alpha-Al2O3, substitutional vanadium on the Al site, lowest formation energy configuration for each q; r2SCAN (remark: the supercell may bias an open shell's anisotropy; not checked against measurements); strain derivative of the formation energy in charge state 0 under tensile biaxial strain in the (001) plane: -118 meV/%; strain derivative of the defect formation energy under uniaxial tension along [100], charge state 0: -42 meV/%
zinc-blende ZnTe, H_i-Al_Zn pair, charge 0, C3v symmetry, atom: the defect's Al, with 1 H and 4 Te as neighbours; r2SCAN; on-site force constant along the stiffest axis (all other atoms fixed): 11.1 eV/Å²; middle eigenvalue of the on-site force-constant matrix with all other atoms held fixed: 9.15 eV/Å²; minimum principal value of the onsite force-constant tensor Φii (all other atoms clamped): 9.14 eV/Å²
hydroxylated (-111) surface of monoclinic HfO2 with 2.3 terminal OH/nm² and 2.3 bridging OH/nm², those unreacted O-H bonds that were held in place (3 per cell) around the step O-H* + HfBr4 → O-HfBr3* + HBr, cell covering 1.3 square nanometres; finite-field PBEsol (remark: not checked against measurements; the product may have lower forms; each bond is taken as a local mode); total integrated IR intensity of their stretching bands after the step (out-of-plane polarization): 51 km/mol
ZnO(0001) (wurtzite, hydroxylated, bridging OH 5.6/nm²), band of the O-H stretch of OH bonded to three Zn (3 modes per cell) at the reacting site before the step O-H* + HfCl4 → O-HfCl3* + HCl, cell covering 1.1 square nanometres; PBEsol (remark: not checked against measurements; the slab has an unscreened polarization field; rough, from few k-points); sum of the two in-plane components of the infrared intensity per cell: 1.4 km/mol